{"compound": "ordered Hf0.5Ti0.5O2", "space_group": "Pmc21, No. 26", "system": "+1.5% biaxial strain in the (100) plane", "method": "AM05", "directionally averaged hole effective mass (harmonic mean) [m0]": 2.836, "energy difference ΔE with respect to the unstrained lattice [meV/atom]": 4.246, "average in-plane stress (tensile positive) [GPa]": 2.827}
{"compound": "ordered MoSe0.5Te1.5", "space_group": "P3m1, No. 156", "system": "-0.75% biaxial strain in the (0001) plane", "method": "rev-vdW-DF2", "directionally averaged hole effective mass (harmonic mean) [m0]": 2.054, "energy difference ΔE with respect to the unstrained lattice [meV/atom]": 1.506, "average in-plane stress (tensile positive) [GPa]": -1.264}
{"compound": "ordered W0.25Mo0.75S2", "space_group": "Pmm2, No. 25", "system": "+1% biaxial strain in the (010) plane", "method": "r2SCAN+rVV10", "directionally averaged hole effective mass (harmonic mean) [m0]": 0.685, "energy difference ΔE with respect to the unstrained lattice [meV/atom]": 3.063, "average in-plane stress (tensile positive) [GPa]": 2.841}
{"compound": "HfZrSnGeO8", "space_group": "Pm, No. 6", "system": "-1.5% uniaxial strain along [001]", "method": "GLLB-SC", "directionally averaged hole effective mass (harmonic mean) [m0]": 1.969}
{"compound": "ordered ZnS0.8Se0.2", "space_group": "R3m, No. 160", "system": "-2.25% uniaxial strain along [11-20], other dimensions held", "method": "DFT (PBE)", "directionally averaged hole effective mass (harmonic mean) [m0]": 0.399, "energy difference ΔE with respect to the unstrained lattice [meV/atom]": 4.122, "longitudinal stress in uniaxial tension (+) or compression (−) [GPa]": -2.633}
{"compound": "Na3RbF4", "space_group": "Pm-3m", "method": "PBE+D3", "remark": "doubtful", "directionally averaged hole effective mass (harmonic mean) [m0]": 1.638}
{"compound": "rock-salt calcium sulphide", "system": "at 0.5 GPa", "method": "r2SCAN+D4", "directionally averaged hole effective mass (harmonic mean) [m0]": 0.517}
{"compound": "TiSO5", "space_group": "Pnma", "system": "+4.5% shear strain between [100] and [001]", "method": "DFT (PBE)", "remark": "doubtful", "directionally averaged hole effective mass (harmonic mean) [m0]": 1.658}
{"compound": "ordered KCl0.5Br0.5", "space_group": "R-3m, No. 166", "system": "-0.5% biaxial strain in the (0001) plane", "method": "r2SCAN meta-GGA", "remark": "doubtful", "directionally averaged hole effective mass (harmonic mean) [m0]": 1.808}
{"compound": "zinc-blende GeC", "space_group": "F-43m", "system": "+1% biaxial strain in the (001) plane", "method": "GFN1-xTB (tight binding)", "directionally averaged hole effective mass (harmonic mean) [m0]": 0.491, "energy difference ΔE with respect to the unstrained lattice [meV/atom]": 2.203, "average in-plane stress (tensile positive) [GPa]": 2.806}
{"compound": "β-tridymite SiO2", "space_group": "P63/mmc", "system": "+1.2% uniaxial strain along [11-20]", "method": "r2SCAN meta-GGA", "remark": "doubtful", "directionally averaged hole effective mass (harmonic mean) [m0]": 1.639}
{"compound": "GeSiO4", "space_group": "P21", "system": "+0.8% uniaxial strain along [001]", "method": "mBJ", "directionally averaged hole effective mass (harmonic mean) [m0]": 3.760}
{"compound": "ZrPdS4", "space_group": "P2/m, No. 10", "method": "r2SCAN+rVV10", "directionally averaged hole effective mass (harmonic mean) [m0]": 0.566, "VRH shear modulus G [GPa]": 22.00, "VRH-averaged elastic modulus E [GPa]": 55.33, "ν_VRH": 0.258}
{"compound": "ordered In0.5Al0.5Sb", "space_group": "P-4m2, No. 115", "system": "+0.5% uniaxial strain along [100]", "method": "PBE+D3(BJ)", "directionally averaged hole effective mass (harmonic mean) [m0]": 0.081, "energy difference ΔE with respect to the unstrained lattice [meV/atom]": 0.172, "longitudinal stress in uniaxial tension (+) or compression (−) [GPa]": 0.336}
{"compound": "In2Ga2AlP5", "space_group": "R3m, No. 160", "system": "-1.2% biaxial strain in the (0001) plane", "method": "r2SCAN+rVV10", "directionally averaged hole effective mass (harmonic mean) [m0]": 0.293}
{"compound": "ZrPI", "system": "sheet, +3% biaxial strain in its plane", "method": "DFT (PBE)", "remark": "doubtful", "directionally averaged hole effective mass (harmonic mean) [m0]": 0.383}
{"compound": "ScInGa2S6", "space_group": "P-3m1, No. 164", "method": "DFT (PBEsol)", "directionally averaged hole effective mass (harmonic mean) [m0]": 0.392}
{"compound": "SnGeSi2O8", "space_group": "Immm, No. 71", "system": "+1% uniaxial strain along [100]", "method": "r2SCAN meta-GGA", "directionally averaged hole effective mass (harmonic mean) [m0]": 1.333, "energy difference ΔE with respect to the unstrained lattice [meV/atom]": 1.238, "longitudinal stress in uniaxial tension (+) or compression (−) [GPa]": 4.537}
{"compound": "SbNb2VO10", "space_group": "Pm, No. 6", "method": "r2SCAN meta-GGA", "directionally averaged hole effective mass (harmonic mean) [m0]": 2.182}
{"compound": "HfZrTiO6", "space_group": "P3m1, No. 156", "method": "DFT (PBE)", "directionally averaged hole effective mass (harmonic mean) [m0]": 0.716}
{"compound": "Mg2ZrTiO6", "space_group": "P4/mmm, No. 123", "method": "LDA (VWN)", "remark": "doubtful", "directionally averaged hole effective mass (harmonic mean) [m0]": 1.593}
{"compound": "CsCu2Br3", "space_group": "Cmcm, No. 63", "method": "DFT (PBE)", "directionally averaged hole effective mass (harmonic mean) [m0]": 2.736}
{"compound": "Hf2ZrTiO8", "space_group": "Amm2, No. 38", "method": "DFT (PBEsol)", "remark": "doubtful", "directionally averaged hole effective mass (harmonic mean) [m0]": 1.637}
{"compound": "LiAgClBr", "space_group": "P4/mmm, No. 123", "method": "PBE+D3", "directionally averaged hole effective mass (harmonic mean) [m0]": 0.553, "VRH shear modulus G [GPa]": 13.52, "VRH-averaged elastic modulus E [GPa]": 36.30, "C11 [GPa]": 57.07, "C12 [GPa]": 29.65}
{"compound": "Ag2TaNbO6", "space_group": "R3", "method": "DFT (PBEsol)", "directionally averaged hole effective mass (harmonic mean) [m0]": 1.715}
{"compound": "Zr5SiN8", "space_group": "R-3m, No. 166", "method": "DFT (PBEsol)", "remark": "doubtful", "directionally averaged hole effective mass (harmonic mean) [m0]": 0.601}
{"compound": "ordered CdS0.5Se0.5", "space_group": "P3m1, No. 156", "method": "DFT (PBE)", "directionally averaged hole effective mass (harmonic mean) [m0]": 0.281}
{"compound": "spinel CdIn2O4", "space_group": "Fd-3m", "system": "+0.8% biaxial strain in the (001) plane", "method": "AM05", "remark": "doubtful", "directionally averaged hole effective mass (harmonic mean) [m0]": 3.140}
{"compound": "Li2GeTeO6", "space_group": "R3, No. 146", "system": "+1% biaxial strain in the (0001) plane", "method": "PBE+D3(BJ)", "directionally averaged hole effective mass (harmonic mean) [m0]": 2.211}
{"compound": "AlBiO4", "space_group": "P3221", "method": "mBJ", "remark": "doubtful", "directionally averaged hole effective mass (harmonic mean) [m0]": 7.468}
{"compound": "ordered MgI0.5Br1.5", "system": "atomically thin sheet", "method": "GLLB-SC", "directionally averaged hole effective mass (harmonic mean) [m0]": 0.566}
{"compound": "GeSi2O6", "space_group": "C2, No. 5", "method": "DFT (PBEsol)", "remark": "doubtful", "directionally averaged hole effective mass (harmonic mean) [m0]": 3.455}